First-principles data

orthorhombic WMo(010) slab [Cmmm], 9.0 Å thick layer
functional: r²SCAN+rVV10
remark: doubtful: it includes the strain energy of another functional's geometry
surface energy σ: 3.6 J m-2

orthorhombic distrontium cuprate (Sr$_{2}$CuO$_{3}$) [Immm]
functional: DFT-PBE
electronic DOS in a window of about ±0.2 eV centered on the Fermi energy: 0.114 states/eV per atom

monoclinic CoCu(001) slab [P2/m], 12.1 Å thick layer
functional: DFT-r2SCAN
net spin moment: 0.9 μB/atom

nitratine (NaNO3) [R-3c], Cd substituting for Na, 1 in 8
functional: DFT-r2SCAN
cell parameter a: 5.036 Å
c-axis lattice parameter: 16.45 Å
average distance from the impurity site to the 6 nearest atoms: 2.336 Å
ΔV$_{atom}$/V$_{atom}$: 0.097 %